r2SCAN run on lanthanum iridium germanide (La₂Ir₃Ge₅) [Ibam], Mössbauer signal from 193Ir nuclei finished: mean isomer shift against Ir metal = -0.08 mm/s
r2SCAN run on calcium lanthanum iridium oxide (Ca₃La₂Ir₃O₁₄) [C2/m], Mössbauer signal from 193Ir nuclei finished: mean isomer shift against Ir metal = 0.11 mm/s
r2SCAN run on Zr-Ir-Pd compound Zr₆Ir₅Pd [P2/m], Mössbauer signal from 193Ir nuclei finished: mean isomer shift against Ir metal = 1.63 mm/s
r2SCAN run on scandium iridium boride (Sc₃Ir₇B₂) [Cmmm], Mössbauer signal from 193Ir nuclei finished: mean isomer shift against Ir metal = 0.06 mm/s
r2SCAN run on calcium iridium arsenide (Ca₂Ir₃As₄) [Fmmm], Mössbauer signal from 193Ir nuclei finished: mean isomer shift against Ir metal = -0.62 mm/s
r2SCAN run on Nb-W-Ir compound NbW₂Ir₃ [P4/mmm], Mössbauer signal from 193Ir nuclei finished: mean isomer shift against Ir metal = 0.88 mm/s
r2SCAN run on Hf3VIr12 [P4/mmm], 193Ir Mössbauer spectrum finished: mean isomer shift against Ir metal = 0.58 mm/s
r2SCAN run on Sc-Ir-Zn compound Sc₃Ir₄Zn [R-3m], Mössbauer signal from 193Ir nuclei finished: mean isomer shift against Ir metal = 0.50 mm/s
r2SCAN run on Sr2Ir3PtSi4 [P-4m2], 193Ir Mössbauer spectrum finished: mean isomer shift against Ir metal = 0.84 mm/s
r2SCAN run on La6Ir3Sn [P21/m], 193Ir Mössbauer spectrum finished: mean isomer shift against Ir metal = 3.43 mm/s
r2SCAN run on strontium iridium palladium arsenide (Sr₂Ir₃PdAs₄) [P-4m2], Mössbauer signal from 193Ir nuclei finished: mean isomer shift against Ir metal = -0.14 mm/s
r2SCAN run on Ir3Ge2 [Cmcm], 193Ir Mössbauer spectrum finished: mean isomer shift against Ir metal = -1.12 mm/s